Simulation summary

[PBEsol] LaSiZn (No. 63): density of states within about 0.4 eV of the Fermi energy = 0.619 states/eV per atom, arithmetic mean of the Voigt and Reuss shear moduli = 61.54 GPa, VRH Young's modulus = 148.5 GPa, νH = 0.206, longitudinal sound speed in the polycrystalline material = 5.300 km s⁻¹, isotropic aggregate VS = 3.223 km s⁻¹
[PBEsol] Ca2Pd4InSb3 (P-4m2), neutral Sb-on-Ca antisite, 30-atom cell: density of states within about 0.4 eV of the Fermi energy = 0.461 states/eV per atom
[LDA (VWN)] TiPtGa (P63/mmc): density of states within about 0.4 eV of the Fermi energy = 0.688 states/eV per atom
[PBEsol] ordered HfTa₀.₅Nb₀.₅O₄ (No. 35), neutral O vacancy (V_{O}) (site 4 of 4), 24-atom simulation cell: density of states within about 0.4 eV of the Fermi energy = 0.362 states/eV per atom
[PBEsol] GaLa₂Rh₃Si₄ (No. 115), neutral Si vacancy (V_{Si}) (site 2 of 3), 30-atom simulation cell: density of states within about 0.4 eV of the Fermi energy = 0.572 states/eV per atom
[r²SCAN] As₄Ca₂Cu₃Ni (No. 115): density of states within about 0.4 eV of the Fermi energy = 0.382 states/eV per atom
[BEEF-vdW] N₂TeU₂ (No. 139): density of states within about 0.4 eV of the Fermi energy = 1.342 states/eV per atom, spin polarization near the Fermi level = 97.10 %, largest local magnetic moment (spin contribution) = 1.953 μB
[v2-sregTM] CNVZr (No. 166), neutral Zr on the vanadium site (Zr_{V}), 32-atom simulation cell: density of states within about 0.4 eV of the Fermi energy = 0.403 states/eV per atom